- Σ3 (112)[1-10] symmetric tilt CSL boundary in CsCl-type RhAl with Rh substituted by Nb, most stable site, solute coverage of 1 atom per 0.87 nm²: r²SCAN minimum Nb-Al distance from the solute 2.60 angstrom, minimum Nb-Rh distance from the solute 2.90 angstrom, net Bader charge of the Nb solute -0.08 e, magnetic moment of the Nb solute (Hirshfeld) 0.00 μB, V$_{Voronoi}$ of the Nb solute 14.8 Å³